| compound | symmetry | functional | result | experimental value |
|---|---|---|---|---|
| Ge₂SiH | P1 | r2SCAN+rVV10 | mass density 4.02 g cm⁻³; signed distance to the hull of all other phases (positive above) 29 meV atom⁻¹; cohesive energy (E_coh) 3.79 eV/atom | - |
| Zr2Se | Pnnm | DFT-r2SCAN | mass density 7.14 g cm⁻³; signed distance to the hull of all other phases (positive above) -14 meV atom⁻¹; cohesive energy (E_coh) 5.69 eV/atom; total density of states (TDOS) at EF 0.60 per eV per atom | - |
| palladium silver aluminum oxide PdAg₄AlO₂ | P3̄m1 | DFT-r2SCAN | mass density 8.99 g cm⁻³; signed distance to the hull of all other phases (positive above) 34 meV atom⁻¹; cohesive energy (E_coh) 4.20 eV/atom; total density of states (TDOS) at EF 0.20 per eV per atom | - |
| Ca₂GeH₂ | I4/mmm | r2SCAN+rVV10 | mass density 3.01 g cm⁻³; signed distance to the hull of all other phases (positive above) 101 meV atom⁻¹; cohesive energy (E_coh) 3.26 eV/atom; total density of states (TDOS) at EF 0.13 per eV per atom | - |
| sodium lithium telluride NaLiTe | P4/nmm | r2SCAN+rVV10 | mass density 3.55 g cm⁻³; signed distance to the hull of all other phases (positive above) -20 meV atom⁻¹; cohesive energy (E_coh) 2.91 eV/atom | - |
| boric oxide | Cmcm | DFT-r2SCAN | mass density 2.32 g cm⁻³; cohesive energy (E_coh) 6.69 eV/atom | B2O3 (amorphous, vitreous): density = 1.8766 g/cm³ (273 K); B2O3 (phase not stated): cohesive energy = 6.467 eV per atom (heats of formation) |
| NbBr4 | C2/m | r2SCAN+D4 | mass density 4.63 g cm⁻³; signed distance to the hull of all other phases (positive above) -12 meV atom⁻¹ | NbBr4 (orthorhombic): density = 4.86 g/cm³ (X-ray density) |
| Li₂Ge₄O₉ | Pca2₁ | DFT-r2SCAN | mass density 4.34 g cm⁻³; signed distance to the hull of all other phases (positive above) 17 meV atom⁻¹; cohesive energy (E_coh) 4.88 eV/atom | - |
| rubidium nickel selenide RbNi₂Se₃ | R3̄m | DFT-r2SCAN | mass density 5.03 g cm⁻³; signed distance to the hull of all other phases (positive above) 2 meV atom⁻¹; cohesive energy (E_coh) 3.59 eV/atom | - |
| LaSbO₂Cl₂ | Pm | DFT-r2SCAN | mass density 5.28 g cm⁻³; cohesive energy (E_coh) 4.83 eV/atom | - |
| antimonyl bromide | Ama2 | r2SCAN+D4 | mass density 4.85 g cm⁻³; signed distance to the hull of all other phases (positive above) 30 meV atom⁻¹ | - |
| KBSe₂ | C2/c | r2SCAN+rVV10 | mass density 3.51 g cm⁻³; signed distance to the hull of all other phases (positive above) 42 meV atom⁻¹; cohesive energy (E_coh) 3.87 eV/atom | - |